Simulation summary

triclinic copper tungstate, (100) surface, 4.6 Å film by DFT-PBEsol (remark: not the ground state) => net spin moment 0.17 μ_B/atom
orthorhombic B4NbTi2 (space group Immm), point defect Ta_Nb, 1 in 5 by SCAN (remark: doubtful: it includes the strain energy of another functional's geometry) => substitutional energy -0.01 eV
monoclinic IrO6PtSn (space group Cm) by r2SCAN+rVV10 (remark: doubtful: it includes the strain energy of another functional's geometry) => formation energy referenced to the C2/m phases of SnPt2O6 and SnIr2O6 3.950 meV atom⁻¹
rhombohedral magnesium nitride (space group R-3c), (11-20) surface, 8.1 Å film by r2SCAN+D3(BJ) => surface formation energy 1.97 J/m2